First-principles data

When RbLaPo2 in R-3m is calculated with r2SCAN+rVV10 shifted to the HSE06 gap, the refractive index n (λ → ∞) is 2.55, the high-frequency dielectric constant ε∞ is 6.53, the n at 589 nm is 2.94, the optical anisotropy Δn in the long-wavelength limit is 0.174, the optical anisotropy Δn (589 nm) is 0.339 and the direct-transition absorption onset at α = 1 × 10⁴ cm⁻¹ is 2.56 eV.

When CaPuI6 in R-3 is calculated with r2SCAN+rVV10 shifted to the HSE06 gap, the refractive index n (λ → ∞) is 2.39, the high-frequency dielectric constant ε∞ is 5.71, the n at 589 nm is 1.95, the optical anisotropy Δn in the long-wavelength limit is 0.152, the optical anisotropy Δn (589 nm) is 0.465 and the direct-transition absorption onset at α = 1 × 10⁴ cm⁻¹ is 1.21 eV.

When MgFeVMo3O14 in P2_1 is calculated with r2SCAN+U shifted to the HSE06 gap, the refractive index n (λ → ∞) is 2.01, the high-frequency dielectric constant ε∞ is 4.03, the n at 589 nm is 2.08, the optical anisotropy Δn in the long-wavelength limit is 0.081, the optical anisotropy Δn (589 nm) is 0.083 and the constringence is 20.

When RuTa2O7F in Cmmm is calculated with r2SCAN shifted to the HSE06 gap, the refractive index n (λ → ∞) is 2.60, the high-frequency dielectric constant ε∞ is 6.74, the n at 589 nm is 3.09, the optical anisotropy Δn in the long-wavelength limit is 0.960, the optical anisotropy Δn (589 nm) is 1.835 and the direct-transition absorption onset at α = 1 × 10⁴ cm⁻¹ is 2.52 eV.

When Rb2B2Se7 in C2/c is calculated with r2SCAN+rVV10 shifted to the HSE06 gap, the refractive index n (λ → ∞) is 2.25, the high-frequency dielectric constant ε∞ is 5.05, the n at 589 nm is 2.39, the optical anisotropy Δn in the long-wavelength limit is 0.413, the optical anisotropy Δn (589 nm) is 0.545 and the constringence is 10.

When C4H6N4O2 in Cmcm is calculated with r2SCAN+rVV10 shifted to the HSE06 gap, the refractive index n (λ → ∞) is 1.65, the high-frequency dielectric constant ε∞ is 2.72, the n at 589 nm is 1.67, the optical anisotropy Δn in the long-wavelength limit is 0.183, the optical anisotropy Δn (589 nm) is 0.192 and the constringence is 55.

We ran r2SCAN shifted to the HSE06 gap on Sr2Fe(CN)2 in Ibam and found that its refractive index n (λ → ∞) is 3.11, its high-frequency dielectric constant ε∞ is 9.70, its n at 589 nm is 3.74, its optical anisotropy Δn in the long-wavelength limit is 0.732, its optical anisotropy Δn (589 nm) is 1.453 and its direct-transition absorption onset at α = 1 × 10⁴ cm⁻¹ is 1.63 eV.

When K3AgS2 in R-3c is calculated with r2SCAN+rVV10 shifted to the HSE06 gap, the refractive index n (λ → ∞) is 1.88, the high-frequency dielectric constant ε∞ is 3.52, the n at 589 nm is 1.95, the optical anisotropy Δn in the long-wavelength limit is 0.209, the optical anisotropy Δn (589 nm) is 0.245 and the constringence is 16.